Computed values

ordered Hg0.5Zn0.5S in P3m1, trigonal, -1.2% biaxial strain parallel to (0001) by Stillinger-Weber (force field) → energy relative to the unstrained cell 2.696 meV/atom, mean in-plane stress, positive in tension -1.607 GPa